First-principles data

1. NbPtGe(100) surface in Pnma, top layer Nb, then Pt: r²SCAN isotropic surface stress f (tensile positive) -3.8 N/m
2. ScMgAu2Zn2(10-11) surface in P-3m1, top layer a half layer of Sc, then Zn: r²SCAN isotropic surface stress f (tensile positive) 0.9 N/m
3. SrLaI4(110) surface in C2/c, top layer SrI, then I: r2SCAN+rVV10 isotropic surface stress f (tensile positive) 0.2 N/m
4. Ag2Cu(NO3)4(011) surface in P-1, top layer 2 O, then O: r²SCAN isotropic surface stress f (tensile positive) 0.0 N/m
5. Ti4SiN2(100) surface in Cmcm, top layer Ti4SiN2, then Ti4SiN2: r²SCAN isotropic surface stress f (tensile positive) 1.5 N/m
6. ZrTa2N in P4/nmm, (001) surface, ending in ZrN over Ta: r²SCAN isotropic surface stress f (tensile positive) 5.2 N/m
7. LuSn2 in Cmcm, (001) surface, ending in LuSn2 over LuSn2: r²SCAN isotropic surface stress f (tensile positive) 1.2 N/m
8. LaOS in Cmce, (311) surface, ending in O2S over La4S2: r²SCAN isotropic surface stress f (tensile positive) 1.0 N/m
9. ordered Mg0.25Hg0.25Zn0.5S(102) surface in I-42m, top layer MgHgZn2S4, then MgHgZn2S4: r²SCAN isotropic surface stress f (tensile positive) 0.1 N/m
10. NbPS in Immm, (010) surface, ending in P over Nb2S2: r²SCAN isotropic surface stress f (tensile positive) 3.0 N/m
11. Mn5Co3(110) surface in Cmmm, top layer a half layer of Mn, then Co: r²SCAN isotropic surface stress f (tensile positive) 1.2 N/m
12. Ba2Ag2CoO2Se2(001) surface in I4/mmm, top layer a half layer of Ag, then Se: r²SCAN isotropic surface stress f (tensile positive) 0.3 N/m
13. La6Bi2Sb3Se(100) surface in C2/m, top layer La2BiSb, then La2SbSe: r2SCAN+rVV10 isotropic surface stress f (tensile positive) 0.8 N/m
14. Sc6AsS4(100) surface in Cmcm, top layer Sc6AsS4, then Sc6AsS4: r²SCAN isotropic surface stress f (tensile positive) 0.9 N/m
15. Y2Ru2In(011) surface in Immm, top layer a half layer of In, then YRu: r²SCAN isotropic surface stress f (tensile positive) 1.2 N/m
16. C4H7InO5(010) surface in Cmcm, top layer 2 H (out of C2H2), then 2 C (out of C2H2), 4 H, H, 2 C, 4 O, O, 2 H (out of C2H2), 2 In, 2 C (out of C2H2) and 4 H: r2SCAN+rVV10 isotropic surface stress f (tensile positive) 0.0 N/m